First-principles data

MgScCuZn [F-43m]; r²SCAN; frequency of the lowest Γ-point optical mode (negative values denote imaginary frequencies): 106.4 1/cm
CoB [P63/mmc]; r²SCAN; DOS within ~0.2 eV of EF: 0.183 states/eV per atom; average band velocity magnitude at EF: 5.499 10⁵ m/s; arithmetic mean of the Voigt and Reuss shear moduli: 151.1 GPa; VRH-averaged elastic modulus E: 388.4 GPa; elastic tensor component C11: 490.0 GPa; elastic tensor component C12: 200.0 GPa